Calculated properties

compound & symmetry & system & method & remark & result & experimental value \\
\hline
CaInSeS & R3m & - & PET-MAD-S 1.6 (machine-learned potential) & - & atomic volume 25 Å³ per atom & - \\
CaCd2O3 & #164 & - & LAK & - & E_form -2.0 eV per atom & - \\
Zr3Ge3N8 & #166 & - & HSE06 hybrid DFT & - & computed band gap E_g 2.3 eV & - \\
Ti4NbCo & P4/mmm & +2.25% shear strain between [001] and [100] & r2SCAN meta-GGA & doubtful: two programs disagree under PBEsol & largest local spin magnetic moment μ_spin 1.188 μ_B & - \\
Ba2BiSb2 & Immm & - & MACE-MPA-0 (machine-learned potential) & without LO-TO splitting & ω_max(Γ) 103 1/cm & - \\
TiHfTaGe6 & #3 & at 3 GPa & r2SCAN meta-GGA & - & frequency of the lowest Γ-point optical mode (negative values denote imaginary frequencies) 85.97 1/cm & - \\
TaRe & #221 & - & PET-OMAD-S (machine-learned potential) & - & atomic volume 16 Å³ per atom & - \\
BaYPd2Al4 & Amm2 & - & r2SCAN meta-GGA & - & λ_ep 0.589; electronic mean free path ℓ at room temperature 4.306 nm & - \\
InAl4N5 & Imm2 & - & GGA-PBEsol & - & incompressibility 185 GPa & - \\
Ga2AlNP2 & I-4m2 & - & HSE06 hybrid DFT & - & computed min. direct gap 1.528 eV & - \\
alpha-SrSiO3 & - & (001) in-plane biaxial strain of +3.6%, no out-of-plane cell relaxation & GGA-PBEsol & - & computed min. direct gap 4.468 eV & - \\
gamma-CsPbI3 & - & -0.8% uniaxial deformation along [100] & r2SCAN+rVV10 & - & total energy per atom referenced to zero strain 0.112 meV per atom; tension-positive uniaxial stress -0.102 GPa & - \\
CdZn3W4O16 & #3 & (100) plane strained biaxially by +2% & HISS & - & computed min. direct gap 5.304 eV & - \\
BaSbO3 & #12 & - & HLE17 & doubtful & electron effective mass 0.29 m₀ & - \\
Sc3LuO6 & #156 & - & DFT-LDA & - & hole conductivity effective mass (directional harmonic mean) 0.856 m₀ & - \\
rhombohedral GeTe & - & (10-10) plane strained biaxially by -1.6% & r2SCAN meta-GGA & without LO-TO splitting & ω_max(Γ) 153 1/cm & unstrained GeTe (rhombohedral, R3m): highest zone-centre phonon 122 cm⁻¹ (A1 mode, Raman) \\